First-principles data

1. LaAgO2 in R-3m: r²SCAN total magnetic moment per atom 0.0 μ_B/atom
2. CsRaBiTeO6 in P42/mmc: PBEsol total magnetic moment per atom 0.0 μ_B/atom
3. orthorhombic SnSeS in Pnma: r2SCAN+rVV10 total magnetic moment per atom 0.0 μ_B/atom
4. orthorhombic ordered Pd₂In₀.₅Al₀.₅ in Pmc2₁: r2SCAN+rVV10 total magnetic moment per atom 0.0 μ_B/atom
5. orthorhombic barium uranium oxide BaUO₄ in Pbcm: r2SCANh total magnetic moment per atom 0.0 μ_B/atom
6. orthorhombic sodium molybdenum oxide Na₂MoO₄ in Pnma: r2SCAN+rVV10 total magnetic moment per atom 0.0 μ_B/atom
7. chalcopyrite MgGeAs₂: r2SCAN+rVV10 total magnetic moment per atom 0.0 μ_B/atom
8. cubic manganese indium boride Mn₆In₂B in Fm-3m: r²SCAN total magnetic moment per atom 0.0 μ_B/atom
9. trigonal CaMgAlPN₄ in P3₁: r²SCAN total magnetic moment per atom 0.0 μ_B/atom
10. trigonal barium niobium oxide Ba₅Nb₃O₁₃ in P-3: r²SCAN total magnetic moment per atom 0.0 μ_B/atom
11. Ba3AsCl3 in Pm-3m: r2SCAN+rVV10 total magnetic moment per atom 0.0 μ_B/atom
12. tetragonal barium osmium copper phosphide Ba₂Os₂Cu₄P₅ in I4/mmm: PBEsol total magnetic moment per atom 0.0 μ_B/atom
13. orthorhombic Zr₆Ge₂Si₉P in Cmcm: r²SCAN total magnetic moment per atom 0.0 μ_B/atom
14. Rb2HgH4 in P21/m: r²SCAN total magnetic moment per atom 0.0 μ_B/atom
15. AgHf4C2S4 in P2/m: r²SCAN total magnetic moment per atom 0.0 μ_B/atom
16. rhombohedral BeAlPTe in R3m: HSE06+D3 total magnetic moment per atom 0.0 μ_B/atom
17. tetragonal ordered AlSb₀.₅P₀.₅ in I-42d: r2SCAN+rVV10 total magnetic moment per atom 0.0 μ_B/atom
18. monoclinic strontium bismuth telluride Sr₉Bi₂Te₆ in C2/m: r2SCAN+rVV10 total magnetic moment per atom 0.0 μ_B/atom
19. BaNd2PdO5 in P4/mbm: r2SCAN+rVV10 (remark: 4f moments left out) total magnetic moment per atom 0.0 μ_B/atom
20. monoclinic Si₃O₅S in C2/m: r2SCAN+rVV10 total magnetic moment per atom 0.0 μ_B/atom
21. tetragonal thallium uranium oxide Tl₂UO₄ in I4/mmm: r²SCAN total magnetic moment per atom 0.0 μ_B/atom
22. orthorhombic Cu-Zn-Ga compound Cu₅ZnGa₂ in Pmm2: r²SCAN total magnetic moment per atom 0.0 μ_B/atom
23. Pt2Pb2Te in P63mc: r²SCAN total magnetic moment per atom 0.0 μ_B/atom
24. perovskite BaZrS₃ in Pnma: r²SCAN total magnetic moment per atom 0.0 μ_B/atom